First-principles data

Q: What does PBEsol give for tetragonal Na2FeCdAs2 (P-4m2, #115) (spins alternating (100) planes)?
A: The largest spin moment on one atom is 2.844 μB and the energy relative to the ferromagnetic start is -3.43 meV per Fe atom.

Task: estimate the PBE+D3 result for trigonal Na3ClI2 (P-3m1, #164) (+3% biaxial strain in the (0001) plane, other dimensions held).
Answer: energy relative to the unstrained cell 6.306 meV/atom and mean in-plane stress, positive in tension 1.165 GPa

Task: estimate the MS2 result for PbCdTe2 (P4/mmm) (remark: doubtful: it includes the strain energy of another functional's geometry).
Answer: energy relative to the R-3m order 29.47 meV/atom

Q: What does LAK give for orthorhombic P2Se5 (Fdd2, #43)?
A: The mean electron effective mass is 0.53 m_e.